Simulation summary

r²SCAN+rVV10//rev-vdW-DF2 gives the reaction Ru(CH2CHCHCH2)(PhEt)* → Ru(PhEt)* + CH2CHCHCH2* on Ru(0001) precovered with 7.5 O per nm² (1.59 nm² cell, PhEt: ethylbenzene) (remark: the same calculation in rev-vdW-DF2 missed its lab check on clean surfaces' barriers; the barrier may be far too high, as the path may not begin at the reactant's lowest pose; DFT didn't follow the whole path; the saddle is mainly another motion than the bond's breaking) an E_TS − E(gas-phase reactant) of -0.38 eV and a transition-state energy relative to that on the clean surface, both referenced to the gas phase of 3.07 eV. rev-vdW-DF2 predicts that MoO₂Br₂(ads) → MoOBr₂(ads) + O(ads) on Mo(321) at a H precoverage of 10.8 nm⁻² (surface cell area 1.11 nm²) (remark: this method missed its lab check on clean surfaces' barriers; further bonds break past the saddle) has an E_TS − E(gas-phase reactant) of -4.52 eV and a transition-state energy relative to that on the clean surface, both referenced to the gas phase of 1.73 eV. optB88-vdW//rev-vdW-DF2 predicts that the reaction HCOOH* → HCOO* + H* on Ir(211) precovered with 1.6 (EtCp) per nm² (1.82 nm² cell) (remark: the same calculation in rev-vdW-DF2 missed its lab check on clean surfaces' barriers; any barrier to entering the layer is left out) has an E_TS − E(gas-phase reactant) of -1.01 eV. optB88-vdW//rev-vdW-DF2 predicts that the surface reaction HCOOH* → HCOO* + H* on the (211) face of rhodium at an initial methylcyclopentadienyl (MeCp) coverage of 1.7 nm⁻² (surface cell area 1.78 nm²) (remark: the same calculation in rev-vdW-DF2 missed its lab check on clean surfaces' barriers; the layer has a lower arrangement that the search missed; any barrier to entering the layer is left out) has an E_TS − E(gas-phase reactant) of -0.83 eV.